First-principles data

C54 TiSi2 / r2SCAN / shear modulus 122 GPa / Young's modulus 288 GPa; vs measured: shear modulus = 115 GPa, Young's modulus = 260 GPa
Li2CrO3 in Cmc21 / r2SCAN+U / shear modulus 35 GPa / Young's modulus 91 GPa
Mn3Co in Immm, #71 / r2SCAN / shear modulus 68 GPa / Young's modulus 170 GPa
TiTaO4 in Pc, #7 / r2SCAN+U / shear modulus 102 GPa / Young's modulus 264 GPa
Ti3O4 in Cmc21 / r2SCAN+U / shear modulus 87 GPa / Young's modulus 225 GPa
Zr5N6 in C2/m, #12 / r2SCAN / shear modulus 147 GPa / Young's modulus 360 GPa
TiSn9O20 in C2/m / r2SCAN / shear modulus 100 GPa / Young's modulus 259 GPa
Rb6GaP2 in Ibam, #72 / r2SCAN / shear modulus 3 GPa / Young's modulus 9 GPa
Rb2CaSnTe4 in I-42m / r2SCAN+rVV10 / shear modulus 9 GPa / Young's modulus 23 GPa
Mg2W3O8 in P213, #198 / r2SCAN / shear modulus 52 GPa / Young's modulus 140 GPa
Ti2Ag5B2 in Pmmn / r2SCAN / shear modulus 57 GPa / Young's modulus 147 GPa
Sc3O4 in Fd-3m, #227 / PBEsol / shear modulus 57 GPa / Young's modulus 154 GPa